DFT results

According to r2SCAN, CuCoSnTe4 (space group Imma) has a density of 6.817 g/cm³, a mean distance to the nearest neighbour of 2.639 Å, a lattice constant a of 8.010 Å, a lattice constant b of 8.020 Å, a lattice constant c of 11.40 Å and a mean distance from the Te site to its 4 nearest neighbours of 2.729 Å.
At the r2SCAN level, Ga2GeTe (space group Aem2) shows a density of 5.302 g/cm³, a mean distance to the nearest neighbour of 2.500 Å, a lattice constant a of 8.466 Å, a lattice constant b of 8.435 Å and a lattice constant c of 11.92 Å.
According to HSE06, SrGa2AsPO7 (space group R3) has a density of 3.842 g/cm³, a mean distance to the nearest neighbour of 1.788 Å, a lattice constant a of 5.200 Å, a lattice constant c of 24.64 Å and a mean distance from the Sr site to its 6 nearest neighbours of 2.619 Å.
According to r2SCAN, GaB4As3P2 (space group R3m) has a density of 4.607 g/cm³, a mean distance to the nearest neighbour of 2.050 Å, a lattice constant a of 3.416 Å and a lattice constant c of 42.77 Å.
At the PBEsol level, URhP2 (space group P4/nmm) shows a density of 10.44 g/cm³, a mean distance to the nearest neighbour of 2.593 Å, a lattice constant a of 3.790 Å, a lattice constant c of 8.925 Å and a mean distance from the Rh site to its 4 nearest neighbours of 2.450 Å.
According to r2SCAN+rVV10, Y3Se4 (space group R-3m) has a density of 5.144 g/cm³, a mean distance to the nearest neighbour of 2.807 Å, a lattice constant a of 4.090 Å, a lattice constant c of 38.95 Å and a mean distance from the Y site to its 6 nearest neighbours of 2.880 Å.
According to HSE06, ordered Cd0.25Mg0.5Zn0.25Te (space group Pmm2) has a density of 4.659 g/cm³, a mean distance to the nearest neighbour of 2.736 Å, a lattice constant a of 4.519 Å, a lattice constant b of 9.066 Å, a lattice constant c of 6.410 Å and a mean distance from the Cd site to its 4 nearest neighbours of 2.837 Å.
According to r2SCAN, Co2Zn2GaSn (space group Amm2) has a density of 7.735 g/cm³, a mean distance to the nearest neighbour of 2.444 Å, a lattice constant a of 4.262 Å, a lattice constant b of 5.355 Å, a lattice constant c of 8.223 Å and a mean distance from the Ga site to its 6 nearest neighbours of 2.529 Å.
At the r2SCAN level, Si5Se6 (space group C2/m) shows a density of 4.436 g/cm³, a mean distance to the nearest neighbour of 2.515 Å, a lattice constant a of 6.517 Å, a lattice constant b of 11.37 Å, a lattice constant c of 6.557 Å and a β of the conventional cell of 108.8 °.
At the r2SCAN level, Ni2AuCuSn4 (space group P-31m) shows a density of 9.462 g/cm³, a mean distance to the nearest neighbour of 2.564 Å, a lattice constant a of 7.067 Å and a lattice constant c of 10.38 Å.
At the PBEsol level, Pb2BiTaO6 (space group C2/m) shows a density of 10.05 g/cm³, a mean distance to the nearest neighbour of 2.130 Å, a lattice constant a of 10.08 Å, a lattice constant b of 5.872 Å, a lattice constant c of 6.089 Å and a β of the conventional cell of 124.4 °.
At the PBEsol level, Ti2MnFePd2Al2 (space group P-4m2) shows a density of 7.353 g/cm³, a mean distance to the nearest neighbour of 2.588 Å, a lattice constant a of 4.222 Å, a lattice constant c of 5.997 Å and a mean distance from the Pd site to its 8 nearest neighbours of 2.589 Å.
At the PBEsol level, V5MnFe4 (space group P4/mmm) shows a density of 7.753 g/cm³, a mean distance to the nearest neighbour of 2.453 Å, a lattice constant a of 2.837 Å and a mean distance from the Mn site to its 8 nearest neighbours of 2.448 Å.
At the PBEsol level, Co2Cu (space group P-3m1) shows a density of 9.379 g/cm³, a mean distance to the nearest neighbour of 2.411 Å, a lattice constant a of 2.465 Å, a lattice constant c of 6.104 Å and a mean distance from the Cu site to its 12 nearest neighbours of 2.499 Å.
At the HSE06 level, ordered Mg0.25Cd0.5Zn0.25Se (space group P1) shows a density of 4.890 g/cm³, a mean distance to the nearest neighbour of 2.537 Å, a lattice constant a of 7.319 Å, a lattice constant b of 8.096 Å, a lattice constant c of 8.477 Å and a mean distance from the Mg site to its 4 nearest neighbours of 2.579 Å.
According to r2SCAN, W2MoNi (space group Fm-3m) has a density of 14.82 g/cm³, a mean distance to the nearest neighbour of 2.669 Å, a lattice constant a of 6.163 Å and a mean distance from the W site to its 8 nearest neighbours of 2.669 Å.
At the r2SCAN level, CuCdAlSe3 (space group Cm) shows a density of 5.105 g/cm³, a mean distance to the nearest neighbour of 2.430 Å, a lattice constant a of 13.47 Å, a lattice constant b of 4.042 Å, a lattice constant c of 5.815 Å and a β of the conventional cell of 115.4 °.
According to r2SCAN, La4ZnAg2Ga (space group R3m) (R3m atomic arrangement with 25% mixed pairs) has a density of 6.907 g/cm³, a mean distance to the nearest neighbour of 3.242 Å, a lattice constant a of 5.353 Å and a lattice constant c of 52.69 Å.
At the r2SCAN+D3(BJ) level, W2SSe3 (space group Cm) shows a density of 8.848 g/cm³, a mean distance to the nearest neighbour of 2.467 Å, a lattice constant a of 26.48 Å, a lattice constant b of 3.266 Å, a lattice constant c of 5.653 Å and a β of the conventional cell of 102.2 °.
At the r2SCAN level, Sn2BiSbTe5 (space group Cmc21) shows a density of 5.952 g/cm³, a mean distance to the nearest neighbour of 2.975 Å, a lattice constant a of 4.365 Å, a lattice constant b of 19.05 Å, a lattice constant c of 16.19 Å and a mean distance from the Te site to its first shell of neighbours of 3.293 Å.
According to r2SCAN, Mo4NbN4 (space group I4/m) has a density of 9.072 g/cm³, a mean distance to the nearest neighbour of 2.152 Å, a lattice constant a of 6.770 Å, a lattice constant c of 4.256 Å and a mean distance from the Mo site to its 5 nearest neighbours of 2.182 Å.
According to r2SCAN, Ba2InSbO6 (space group P4/mmm) has a density of 6.965 g/cm³, a mean distance to the nearest neighbour of 2.186 Å, a lattice constant a of 4.143 Å, a lattice constant c of 8.435 Å and a mean distance from the In site to its 4 nearest neighbours of 2.071 Å. Experiment gives Ba2InSbO6 (tetragonal) a density of 7.33 g/cm³.
According to PBEsol, CoPtCu2Al4 (space group P4mm) has a density of 7.891 g/cm³, a mean distance to the nearest neighbour of 2.531 Å, a lattice constant a of 2.883 Å, a lattice constant c of 12.38 Å and a mean distance from the Cu site to its 8 nearest neighbours of 2.568 Å.
According to r2SCAN, V5Ru4Ni (space group P4/mmm) has a density of 9.124 g/cm³, a mean distance to the nearest neighbour of 2.558 Å, a lattice constant a of 3.024 Å, a lattice constant c of 14.28 Å and a mean distance from the Ni site to its 14 nearest neighbours of 2.668 Å.
According to PBEsol, FeCuSe3 (space group R-3) has a density of 6.917 g/cm³, a mean distance to the nearest neighbour of 2.364 Å, a lattice constant a of 6.242 Å, a lattice constant c of 15.21 Å and a mean distance from the Se site to its 4 nearest neighbours of 2.436 Å.
According to HSE06+D3, C8H4As2 (space group P21/c) has a density of 1.879 g/cm³, a mean distance to the nearest neighbour of 1.257 Å, a lattice constant a of 4.419 Å, a lattice constant b of 8.210 Å, a lattice constant c of 12.54 Å and a β of the conventional cell of 103.7 °.
At the r2SCAN level, Sr4CuAuAs2 (space group P4/mmm) shows a density of 5.803 g/cm³, a mean distance to the nearest neighbour of 3.281 Å, a lattice constant a of 5.366 Å, a lattice constant c of 7.561 Å and a mean distance from the As site to its 8 nearest neighbours of 3.282 Å.
At the r2SCAN+D3(BJ) level, Sn3SeS3Te2 (space group P3m1) shows a density of 5.476 g/cm³, a mean distance to the nearest neighbour of 2.703 Å, a lattice constant a of 3.827 Å, a lattice constant c of 18.80 Å and a mean distance from the Sn site to its 6 nearest neighbours of 2.728 Å.
According to r2SCAN, LaCoGe6 (space group P4/mmm) has a density of 6.825 g/cm³, a mean distance to the nearest neighbour of 2.637 Å, a lattice constant a of 4.233 Å, a lattice constant c of 8.604 Å and a mean distance from the Ge site to its first shell of neighbours of 2.754 Å.
According to r2SCAN, CaOsN3 (space group Cmcm) has a density of 6.578 g/cm³, a mean distance to the nearest neighbour of 1.731 Å, a lattice constant a of 3.929 Å, a lattice constant b of 12.14 Å, a lattice constant c of 5.764 Å and a mean distance from the Os site to its 4 nearest neighbours of 1.918 Å.
At the r2SCAN level, YIrIn (space group C2/m) shows a density of 9.871 g/cm³, a mean distance to the nearest neighbour of 2.710 Å, a lattice constant a of 11.17 Å, a lattice constant b of 4.624 Å, a lattice constant c of 5.241 Å and a β of the conventional cell of 100.3 °.
According to HSE06, Ca2Si3O8 (space group C2/m) has a density of 3.596 g/cm³, a mean distance to the nearest neighbour of 1.834 Å, a lattice constant a of 11.01 Å, a lattice constant b of 5.581 Å, a lattice constant c of 4.667 Å and a β of the conventional cell of 109.7 °.